First-principles data

DFT (PBEsol) gives Co3Ni in Pmmn a formation energy from the elements of -0.02 eV per atom. DFT (r2SCAN) predicts that AgAsFLa in P4/nmm has an a of 4.112 Å, a c of 9.061 Å, a crystallographic density Dx of 7.387 g/cm3 and an average nearest-neighbor distance of 2.673 Å. DFT (LDA) gives KNaRbSb in P-3m1 an electron effective mass m* of 0.12 m_0. r2SCAN+D3(BJ) predicts that C7H5I2NO2 in P-1 has a direction-averaged hole mass mh (harmonic mean) of 2.076 m_0.